Calculated properties

With RPBE//rev-vdW-DF2, we obtain for the reaction Ru(tmm)* → Ru(CH2C(CH)CH2)* + H* on Al/Ru-terminated RuAl(110) (tmm: trimethylenemethane) a forward activation barrier from the adsorbed reactant of 0.32 eV.

With optB88-vdW//rev-vdW-DF2, we obtain for the reaction Ir(hfac)(CO)2* → Ir(CO)2* + hfac* on Ir(211) precovered with 2.2 Si per nm² (1.82 nm² cell, hfac: hexafluoroacetylacetonate) (remark: the same calculation in rev-vdW-DF2 missed its lab check on clean surfaces' barriers; the barrier may be too high, as the path starts above the reactants' lowest state; the saddle has no imaginary mode on a rigid slab) a forward activation barrier from the adsorbed reactant of 0.75 eV and a saddle-point energy with respect to the gaseous reactant of -2.65 eV.